crystal & symmetry & system & method & computed maximum gap around the Fermi energy [eV] & computed HOMO-LUMO energy gap ΔE_HL [eV] \\
\hline
Hf₃S₇SeTi & Cm, No. 8 & point defect Lu_Hf (next to 4 S and 2 Se), sublattice concentration 1/9 & HSE06+D3(BJ) & 0.966 & 0.000 \\
CdCl₂OPb & P2₁/c, No. 14 & neutral point defect Cd_Pb, supercell of 40 atoms & PBEsol & 2.728 & 2.728 \\